Calculated properties

MnTaSe$_3$ [P2$_1$/m], at 1 GPa by DFT-LDA -> average DOS within approximately ±0.2 eV of the Fermi level 0.549 states/eV per atom, largest local spin magnetic moment μ$_{spin}$ 3.115 μ_B
V$_4$Mn$_5$O$_{12}$ [C2/c] by r²SCAN -> volume 11.1 Å3/atom
K$_2$SnCl$_4$I$_2$ [I4/mmm], keeping the Rb$_2$SnCl$_4$I$_2$ lattice by GGA-PBEsol -> median photon energy of the optical transitions 7.125 eV
In$_4$Al$_3$N$_2$As$_5$ [R3m] by PET-MAD-S 1.6 (machine-learned potential) -> volume 22.1 Å3/atom
Sn$_2$Zr$_2$S$_7$Se [P3m1] by mTASK -> electron effective mass m* 0.69 mₑ
RbKMnF$_6$ [F$\bar{4}$3m], spin arrangement: tetrahedral by GGA-PBEsol -> mean distance to the closest neighbouring atom 2.067 Å
RbYO$_2$ [R$\bar{3}$m], +1.12% shear, axes [11$\bar{2}$0] and [1$\bar{1}$00] by DFT-LDA (remark: doubtful) -> directionally averaged hole effective mass (harmonic mean) 0.983 mₑ
TiV2CrN4 [Imma], Imma order with 62% unlike pairs by SOGGA (remark: doubtful: it includes the strain energy of another functional's geometry) -> relative energy vs. P2/m ordering -17.73 meV/atom